DFT results

- Ge3Si2C in Imm2, +1.5% uniaxial strain along [001]: LDA cell volume per atom 17.2 Å3/atom